Computed values

Q: What does r2SCAN+rVV10 give for Rb3ScCr2Se6 (space group C2/m)?
A: The Curie point is 43 K, the molecular-field ordering temperature is 144 K, the ΘCW is 144 K and the spin-wave bandwidth is 46 meV.

Task: estimate the r2SCAN+rVV10 result for RbAs (space group P212121).
Answer: single-crystal elastic constant C11 38.2 GPa, single-crystal elastic constant C12 11.0 GPa, single-crystal elastic constant C13 12.2 GPa, single-crystal elastic constant C22 29.4 GPa, single-crystal elastic constant C23 11.4 GPa and single-crystal elastic constant C33 29.6 GPa